r2SCAN+rVV10 shifted to the HSE06 gap predicts that AcCs$_{2}$PuS$_{4}$ (P2/m) has a static refractive index n(0) of 2.08, an electronic part of the relative permittivity (ε$_{el}$) of 4.34, an index of refraction at 589 nm of 2.17, an optical anisotropy Δn in the long-wavelength limit of 0.115, a birefringence (λ = 589 nm) of 0.161 and an energy at which direct absorption first reaches 1 per micrometre of 2.75 eV.